Q: What does DFT (r2SCAN) give for Sr$_3$Ca$_2$ZrIr [P4/nmm] (wavelength: 633, thickness: 10)?
A: The least plasma energy over polarisations is 1.06 eV, the ratio of the second-greatest to the greatest of the three principal plasma energies is 1, the reflectance at 633 nm is 55 %, the plasmonic quality −ε1/ε2 at 633 nm is 0.63, the lightness L* is 76 and the redness a* is -1.

Q: What does DFT (r2SCAN) give for CsNdCuTe$_3$ [Cmcm]?
A: The least plasma energy over polarisations is 0.88 eV, the ratio of the second-greatest to the greatest of the three principal plasma energies is 0.68, the share of sunlight that a flat surface absorbs is 72 %, the plasmonic quality −ε1/ε2 at 1550 nm is 1.24, the reflectance at 1550 nm is 62 % and the contrast of the reflectance between polarisations at 1550 nm is 59 points.

Q: What does r²SCAN+rVV10 give for Sr$_2$LaO$_3$ [Immm]?
A: The least plasma energy over polarisations is 4.22 eV, the ratio of the second-greatest to the greatest of the three principal plasma energies is 0.99, the share of sunlight that a flat surface absorbs is 43 %, the transmittance of daylight through a film 10 nm thick is 92 %, the plasmonic quality −ε1/ε2 at 633 nm is 1.26 and the reflectance at 633 nm is 50 %.

Q: What does DFT (r2SCAN) give for Mg5SiO4 [R-3m]?
A: The least plasma energy over polarisations is 0.43 eV, the ratio of the second-greatest to the greatest of the three principal plasma energies is 1, the share of sunlight that a flat surface absorbs is 48 %, the transmittance of daylight through a film 10 nm thick is 82 %, the plasmonic quality −ε1/ε2 at 633 nm is 1.03 and the reflectance at 633 nm is 53 %.

Q: What does DFT (r2SCAN) give for AlTi$_4$Si$_2$N$_8$ [P6$_3$mc]?
A: The least plasma energy over polarisations is 0.05 eV, the ratio of the second-greatest to the greatest of the three principal plasma energies is 1, the share of sunlight that a flat surface absorbs is 49 %, the transmittance of daylight through a film 200 nm thick is 10 %, the plasmonic quality −ε1/ε2 at 555 nm is 0.00 and the reflectance at 555 nm is 8 %.

Task: estimate the DFT (r2SCAN) result for CaNd$_3$Te$_4$ [Cmmm].
Answer: least plasma energy over polarisations 3.96 eV, ratio of the second-greatest to the greatest of the three principal plasma energies 0.88, share of sunlight that a flat surface absorbs 52 %, transmittance of daylight through a film 200 nm thick 8 %, plasmonic quality −ε1/ε2 at 555 nm 0.00 and reflectance at 555 nm 9 %

Q: What does DFT (r2SCAN) give for ordered Na$_{0.5}$Li$_{3.5}$Cu$_2$PbSn [P-42m]?
A: The least plasma energy over polarisations is 5.74 eV, the ratio of the second-greatest to the greatest of the three principal plasma energies is 1, the share of sunlight that a flat surface absorbs is 33 %, the transmittance of daylight through a film 10 nm thick is 83 %, the plasmonic quality −ε1/ε2 at 633 nm is 2.10 and the reflectance at 633 nm is 69 %.

Task: estimate the r²SCAN+rVV10 result for Ba$_4$Bi$_3$HgO$_{12}$ [R-3].
Answer: least plasma energy over polarisations 1.21 eV, ratio of the second-greatest to the greatest of the three principal plasma energies 1, share of sunlight that a flat surface absorbs 76 %, transmittance of daylight through a film 200 nm thick 4 %, plasmonic quality −ε1/ε2 at 555 nm 0.00 and reflectance at 555 nm 17 %

Q: What does DFT (r2SCAN) give for NbTeSe$_4$ [P2$_1$/c] (wavelength: 633, thickness: 10)?
A: The least plasma energy over polarisations is 0.56 eV, the ratio of the second-greatest to the greatest of the three principal plasma energies is 0.95, the reflectance at 633 nm is 27 %, the plasmonic quality −ε1/ε2 at 633 nm is 0.00, the lightness L* is 62 and the redness a* is -5.

Q: What does DFT (PBEsol) give for MgCu$_2$ [Fd-3m] (wavelength: 800, thickness: 10)?
A: The least plasma energy over polarisations is 7.44 eV, the ratio of the second-greatest to the greatest of the three principal plasma energies is 1, the reflectance at 800 nm is 90 %, the plasmonic quality −ε1/ε2 at 800 nm is 3.88, the lightness L* is 89 and the redness a* is 1.

Task: estimate the DFT (r2SCAN) result for K$_6$Na$_6$WO$_6$ [R-3].
Answer: least plasma energy over polarisations 1.14 eV, ratio of the second-greatest to the greatest of the three principal plasma energies 1, share of sunlight that a flat surface absorbs 60 %, transmittance of daylight through a film 10 nm thick 83 %, plasmonic quality −ε1/ε2 at 633 nm 0.69 and reflectance at 633 nm 43 %

Task: estimate the DFT (r2SCAN) result for BaAg$_6$Mg$_2$Ge$_4$O$_{12}$ [C2/m].
Answer: least plasma energy over polarisations 0.01 eV, ratio of the second-greatest to the greatest of the three principal plasma energies 1, share of sunlight that a flat surface absorbs 54 %, transmittance of daylight through a film 10 nm thick 97 %, plasmonic quality −ε1/ε2 at 633 nm 0.00 and reflectance at 633 nm 49 %

Q: What does DFT (r2SCAN) give for BaSr$_2$BiF$_4$ [P4/mmm]?
A: The least plasma energy over polarisations is 0.04 eV, the ratio of the second-greatest to the greatest of the three principal plasma energies is 1, the share of sunlight that a flat surface absorbs is 51 %, the transmittance of daylight through a film 10 nm thick is 98 %, the plasmonic quality −ε1/ε2 at 633 nm is 0.00 and the reflectance at 633 nm is 60 %.

Task: estimate the r²SCAN+rVV10 result for Y$_2$MnTe$_7$ [Cmcm].
Answer: least plasma energy over polarisations 0.04 eV, ratio of the second-greatest to the greatest of the three principal plasma energies 1, share of sunlight that a flat surface absorbs 46 %, transmittance of daylight through a film 10 nm thick 70 %, plasmonic quality −ε1/ε2 at 633 nm 0.00 and reflectance at 633 nm 56 %

Q: What does DFT (r2SCAN) give for Sc$_4$ON$_3$ [Pm-3m]?
A: The least plasma energy over polarisations is 4.54 eV, the ratio of the second-greatest to the greatest of the three principal plasma energies is 1, the share of sunlight that a flat surface absorbs is 51 %, the transmittance of daylight through a film 10 nm thick is 93 %, the plasmonic quality −ε1/ε2 at 633 nm is 0.00 and the reflectance at 633 nm is 2 %.

Task: estimate the DFT (r2SCAN) result for Na5Mg3SbN [P4mm] (wavelength: 800, thickness: 10).
Answer: least plasma energy over polarisations 0.92 eV, ratio of the second-greatest to the greatest of the three principal plasma energies 1, reflectance at 800 nm 82 %, plasmonic quality −ε1/ε2 at 800 nm 3.60, lightness L* 61 and redness a* 7